CCHCCHCH(C)O(ads) → CCHCCCH(C)O(ads) + H(ads) on the Ru(10-15) surface; rev-vdW-DF2 (remark: this method missed its lab check); activation energy (Ea) relative to the adsorbed reactant state: 0.85 eV
cleavage of hydrogen from surface-bound CH₃C(CH₂)CH₃, with CH₃C(CH)CH₃ and H both staying adsorbed, on Al₃Ti(110) terminated by aluminum; r²SCAN+rVV10//rev-vdW-DF2 (remark: the same calculation in rev-vdW-DF2 missed its lab check; the surface itself rearranges); activation energy (Ea) relative to the adsorbed reactant state: 1.23 eV; transition-state energy referenced to the vapour-phase reactant: 0.67 eV
reaction iPr-amd* → CH3CH(CH3)NC(CH2)NCH(CH3)CH3* + H* on Si-terminated NiSi2(111), iPr-amd: N,N'-diisopropylacetamidinate; r²SCAN+rVV10//rev-vdW-DF2 (remark: the same calculation in rev-vdW-DF2 missed its lab check); activation energy (Ea) relative to the adsorbed reactant state: 0.88 eV
CH₃C(O)CHCHCHCHCH(ads) → CH₂C(O)CHCHCHCHCH(ads) + H(ads) on the Mo(110) surface; optB88-vdW//rev-vdW-DF2 (remark: the same calculation in rev-vdW-DF2 missed its lab check); activation energy (Ea) relative to the adsorbed reactant state: 0.87 eV